| Crystal | System | Theory | Remark | ΔE_seg of the lowest-energy segregation site vs. the most stable bulk Ru site (negative = favourable) [eV] |
|---|---|---|---|---|
| B-decorated (112̄4)[11̄00] symmetric tilt grain boundary in hcp Ru | segregant areal density 1.55 nm^-2 | r2SCAN meta-GGA | this method missed its lab check | -2.31 |